Computed values

Calculations on the P_{Si}-Va_{N} complex in beta-trisilicon tetranitride (charge +2, on the N site with 3 Si at 1.73 to 1.74 Å, atom: N with 1 P at 1.72 Å and 2 Si at 1.77 to 1.80 Å, 1.7 Å from the defect) with DFT (r2SCAN) (remark: the vacancy's electrons may be shared out unevenly) yield a Bader charge of N (ground state) of -2.19 e and a change in the Bader charge of N (from the perfect crystal) of 0.12 e.
With r2SCAN on r2SCAN+rVV10 geometries, we obtain for an N atom (in C10H31N5Ta; bonded to 2 C and Ta; one of 4 alike) of reacted Ta(NMe2)5 (turned into C10H31N5Ta (with H from the slab, on O)) on OH-terminated α-cristobalite SiO2(101) bearing 4.9 single Si–OH groups per square nanometer (surface coverage 0.61 nm⁻²) (remark: other products may be lower) a Bader charge of N (ground state) of -1.26 e, a Bader charge of N (with the core hole, counting its charge) of -1.19 e, an adsorbate's gain of Bader electrons with the core hole (which overstates the charge transfer) of 0.13 and a range of the initial-state N 1s shifts over the like atoms (highest less lowest) of 0.28 eV.
Calculations on B on Al's site next to interstitial H in wurtzite AlN in P63mc (charge -1, atom: N with 1 B at 1.63 Å and 3 Al at 1.90 to 1.92 Å, 1.6 Å from the defect) with DFT (r2SCAN) yield a Bader charge of N (ground state) of -2.31 e and a change in the Bader charge of N (from the perfect crystal) of 0.09 e.
Calculations on interstitial Ir in wurtzite GaN in P63mc (charge +1) with DFT (r2SCAN) yield a Bader charge of N (one atom 1.8 Å from the defect's centre) of -1.16 e, a Bader charge of N (mean over 2 atoms 2.2 Å from the defect's centre) of -1.55 e, a Bader charge of Ga (mean over 2 atoms 2.3 Å from the defect's centre) of 1.43 e, a Bader charge of Ga (one atom 2.6 Å from the defect's centre) of 1.62 e, a Bader charge of Ga (one atom 2.7 Å from the defect's centre) of 1.61 e and a Bader charge of Ga (mean over 2 atoms 2.8 Å from the defect's centre) of 1.62 e.
Calculations on an N atom (bonded to H and 2 C, and to Ru of the surface) of intact adsorbed HNMe2 on (2×2)-O/Ru(0001) (0.25 ML, hcp hollow) (surface coverage 0.99 nm⁻²) with r2SCAN on r2SCAN+rVV10 geometries yield a Bader charge of N (ground state) of -1.14 e, a Bader charge of N (with the core hole, counting its charge) of -1.18 e and an adsorbate's gain of Bader electrons with the core hole (which overstates the charge transfer) of 0.38.